Computed values

crystal & symmetry & case & theory & remark & defect formation energy [eV] \\
\hline
CaCu$_4$In & F-43m, cubic & neutral nitrogen in an interstitial position, 24-site supercell, all Δμ = 0 relative to the elemental phases & OFR2 & doubtful: it includes the strain energy of another functional's geometry & 0.63 \\
GaAlAs2 & P3m1 & neutral Al vacancy (site 3 of 3), 36-atom cell, from the pure elements & SevenNet-0 (machine-learned potential) & - & 2.58 \\
CdSnWO$_6$ & P4$_2$nm, tetragonal & neutral oxygen vacancy (3-fold site), 36-site supercell, all Δμ = 0 relative to the elemental phases & DFT (LDA) & doubtful: it includes the strain energy of another functional's geometry & 3.70 \\
CaMo2Ge2C & P4/mmm & neutral Ca-on-Mo antisite, 24-atom cell, from the pure elements & DFT-r2SCAN & - & 1.81 \\
Sc2NbZn & P4/mmm & neutral Sc-on-Zn antisite, 32-atom cell, from the pure elements & DFT-HSE06 & doubtful: it includes the strain energy of another functional's geometry & 2.04 \\
Ca$_3$Pd$_4$Bi$_2$ & C2/m, monoclinic & neutral palladium vacancy (10-fold site), 36-site supercell, all Δμ = 0 relative to the elemental phases & SevenNet-0 (machine-learned potential) & - & 0.50 \\
LiBa2PtO6 & Fm-3m & neutral Ba vacancy, 40-atom cell, from the pure elements & LAK & doubtful: it includes the strain energy of another functional's geometry & 9.74 \\
NaFeAlH$_6$ & P312, trigonal & neutral iron vacancy, 72-site supercell, all Δμ = 0 relative to the elemental phases & DFT-r2SCAN & - & 3.59 \\
In2Ga2Al3P7 & P1 & neutral In-on-Ga antisite (site 2 of 2), 28-atom cell, from the pure elements & SevenNet-0+D3(BJ) (machine-learned potential) & - & 0.51 \\
BaPtPd$_2$ & C2/m, monoclinic & neutral nitrogen in an interstitial position, 36-site supercell, all Δμ = 0 relative to the elemental phases & DFT-r2SCAN & - & 1.30 \\
MgHf12In3 & P4/mmm & neutral In-on-Hf antisite (site 2 of 5), 32-atom cell, from the pure elements & DFT-r2SCAN & - & -0.09 \\
Na$_2$Te$_3$Mo$_3$O$_{16}$ & C2, monoclinic & neutral oxygen vacancy (site 8 of 8), 24-site supercell, all Δμ = 0 relative to the elemental phases & DFT-r2SCAN & - & 2.76 \\
In4GaAl2As7 & Cm & neutral As vacancy (site 2 of 7), 42-atom cell, from the pure elements & DFT-HSE06 & doubtful: it includes the strain energy of another functional's geometry & 3.37 \\
Zn$_{13}$Al$_2$ & R-3m, rhombohedral & neutral hydrogen in an interstitial position, Al-rich case, periodic cell with 30 atoms & DFT-PBEsol & - & 1.21 \\
Ta$_2$IrB$_2$ & P4/mbm, tetragonal & neutral iridium on the tantalum site, 30-site supercell, all Δμ = 0 relative to the elemental phases & DFT-r2SCAN & - & 1.53 \\
Mg$_3$ZrAu$_2$ & Pmc2$_1$, orthorhombic & neutral magnesium vacancy (next to 5 Au and 8 Mg), 24-site supercell, all Δμ = 0 relative to the elemental phases & DFT-r2SCAN & doubtful: it includes the strain energy of another functional's geometry & 0.85 \\
In$_2$Ga$_4$N$_5$As & P3, trigonal & neutral indium vacancy (4-fold site), 36-site supercell, all Δμ = 0 relative to the elemental phases & MS0 & doubtful: it includes the strain energy of another functional's geometry & 5.18 \\
LaNi3Zn2 & P6/mmm & neutral La vacancy, 36-atom cell, from the pure elements & DFT-PBEsol & - & 2.00 \\
AgNCO & R-3, rhombohedral & neutral carbon on the nitrogen site, 24-site supercell, all Δμ = 0 relative to the elemental phases & vdW-DF-cx & - & 1.24 \\
V2WMoS8 & P-6m2 & neutral W interstitial, 36-atom cell, from the pure elements & optPBE-vdW & doubtful: it includes the strain energy of another functional's geometry & 1.59 \\
TaRhCuGa & F-43m & neutral Ga vacancy, 32-atom cell, from the pure elements & DFT-PBEsol & - & 2.13 \\
SnSi$_8$C & P1, triclinic & neutral silicon vacancy (site 8 of 8), 30-site supercell, all Δμ = 0 relative to the elemental phases & DFT-HSE06 & doubtful: it includes the strain energy of another functional's geometry & 4.26 \\
In$_2$Bi$_2$Se$_5$ & P-3m1, trigonal & neutral selenium vacancy (next to 3 Bi), 36-site supercell, all Δμ = 0 relative to the elemental phases & vdW-DF3-opt1 & - & 1.40 \\
MgIn$_2$GeO$_6$ & R3, rhombohedral & neutral magnesium vacancy, 40-site supercell, all Δμ = 0 relative to the elemental phases & DFT (LDA) & doubtful: it includes the strain energy of another functional's geometry & 9.37 \\